First-principles data

| Crystal | Symmetry | Case | Functional | Remark | κ_ph at T = 200 K [W/m-K] | κ_ph at T = 400 K [W/m-K] | κ_ph at T = 600 K [W/m-K] |
|---|---|---|---|---|---|---|---|
| cubic AlAs | - | Ga dopant on an Al site, neutral, defect concentration 1 × 10²⁰ cm⁻³ | PBEsol (partly with r2SCAN force constants) + T-matrix and Boltzmann transport | the same calculation in r2SCAN missed its lab check | 73.0 | 36.8 | 23.7 |
| alpha-Ga2O3 | R-3c | Mo dopant on a Ga site, direction-averaged, q = +3, n_def = 1e20 cm⁻³, carrier-phonon scattering not included | r2SCAN + T-matrix and Boltzmann transport | this method missed its lab check on dopants that give free carriers; the defect's scattering is probably a little low; the change in the bonds probably reaches beyond the atoms calculated | 20.6 | 10.2 | 6.90 |
| 2H-AlN | - | Pd dopant on an Al site, defect conc. 1E20/cm³, zero charge, 3 unpaired e⁻, directional avg. | PBEsol (partly with r2SCAN force constants) + T-matrix and Boltzmann transport | the same calculation in r2SCAN missed its lab check; leaves out scattering by the defect's spin or reorientation | 161 | 98.4 | 71.4 |
| cubic BAs | - | O dopant on an As site, q = -1, spin moment 2 μB, O relaxed off-site, defect density 1e20 cm⁻³, without phonon-carrier scattering | r2SCAN + T-matrix and Boltzmann transport | this method missed its lab check on dopants that give free carriers; leaves out scattering by the defect's spin or reorientation | 154 | 94.3 | 75.5 |
| periclase (MgO) | - | Bi dopant on a Mg site, charge state +1, free-carrier scattering neglected, defect concentration 1 × 10²⁰ cm⁻³ | r2SCAN + T-matrix and Boltzmann transport | this method missed its lab check on dopants that give free carriers; the defect's scattering is probably a little low | 42.9 | 26.2 | 18.3 |
| diamond-cubic Ge | Fd-3m | Pt on Ge's site, neutral, 1e20 defects/cm³ | HSE06 (partly with r2SCAN force constants) + T-matrix and Boltzmann transport | the same calculation in r2SCAN missed its lab check; rough, as its electronic state depends on the k-points; rough, as an atom is too loosely held to be harmonic; the force constants are rough | 18.1 | 14.0 | 11.3 |
| C | Fd-3m | O substitutional, charge q = 0, 2S = 2, n_def = 1×10²⁰ cm⁻³ | PBEsol (partly with r2SCAN force constants) + T-matrix and Boltzmann transport | the same calculation in r2SCAN missed its lab check; leaves out scattering by the defect's spin or reorientation; from a small supercell, whose images affect the defect strongly | 1700 | 607 | 473 |
| zinc-blende GaAs | F-43m | Mo dopant on a Ga site, charge state -1, free-carrier scattering neglected, defect concentration 1 × 10²⁰ cm⁻³ | PBEsol (partly with r2SCAN force constants) + T-matrix and Boltzmann transport | the same calculation in r2SCAN missed its lab check on dopants that give free carriers; the defect's scattering is probably a little low; the change in the bonds probably reaches beyond the atoms calculated; from a small supercell, whose images affect the defect strongly; sensitive to a small gap between the defect's levels | 41.9 | 21.2 | 13.9 |
| zinc-blende BP | - | Zr dopant on a B site, charge state +1, off-center Zr, free-carrier scattering neglected, defect concentration 1×10²⁰ cm⁻³ | PBEsol (partly with r2SCAN force constants) + T-matrix and Boltzmann transport | the same calculation in r2SCAN missed its lab check on dopants that give free carriers; from a small supercell, whose images affect the defect strongly | 184 | 95.3 | 70.8 |
| monoclinic HfO2 | P21/c | vacancy on Hf's site, charge -4, no free-carrier scattering, 1e20 defects/cm³, averaged over directions | r2SCAN + T-matrix and Boltzmann transport | this method missed its lab check on dopants that give free carriers; the defect's scattering is probably a little low; the change in the bonds probably reaches beyond the atoms calculated; the host's anharmonic force constants fit less well than usual; a lower structure may have been missed; this charge state may not be the stable one | 11.0 | 6.78 | 5.06 |
| 3C-SiC | - | Zn dopant on a Si site, charge state -2, free-carrier scattering neglected, defect concentration 1 × 10²⁰ cm⁻³ | HSE06 (partly with r2SCAN force constants) + T-matrix and Boltzmann transport | the same calculation in r2SCAN missed its lab check on dopants that give free carriers; the defect's scattering is probably a little low; may not be converged in the phonon mesh | 368 | 194 | 137 |
| wurtzite GaN | - | Nb dopant on a Ga site, direction-averaged, q = +2, n_def = 1e20 cm⁻³, carrier-phonon scattering not included | HSE06 (partly with r2SCAN force constants) + T-matrix and Boltzmann transport | the same calculation in r2SCAN missed its lab check on dopants that give free carriers; the defect's scattering is probably a little low; from a small supercell, whose images affect the defect strongly | 240 | 116 | 79.1 |